Calculated properties

We ran r²SCAN on SrBe3O4 [P-62c] and found that its shear modulus μ is 85 GPa and its Young's modulus is 214 GPa.

We ran r²SCAN on BaPd5Si2 [Immm] and found that its shear modulus μ is 40 GPa and its Young's modulus is 105 GPa.

When Mg2O(SO4) [C2/m, No. 12] is calculated with r²SCAN, the shear modulus μ is 36 GPa and the Young's modulus is 91 GPa.

We ran r²SCAN on SrCaCuGe3 [Fmmm, No. 69] and found that its shear modulus μ is 46 GPa and its Young's modulus is 109 GPa.

When Mn6Fe7 [R-3m, No. 166] is calculated with r²SCAN, the shear modulus μ is 83 GPa and the Young's modulus is 201 GPa.

When W2Al [P42/mnm, No. 136] is calculated with r²SCAN, the shear modulus μ is 132 GPa and the Young's modulus is 336 GPa.

We ran r2SCAN+rVV10 on Mg3ZnTe4 [P-43m, No. 215] and found that its shear modulus μ is 15 GPa and its Young's modulus is 40 GPa.

When TiV3 [P4/nmm, No. 129] is calculated with r²SCAN, the shear modulus μ is 49 GPa and the Young's modulus is 129 GPa.